DFT results

Crystal & Space group & Method & Worst-axis resistivity scaling figure of merit ρ_0 × λ [×10⁻¹⁶ Ω m²] \\
\hline
GaP2Sc6Se3 & C2/m & r²SCAN & 35.7 \\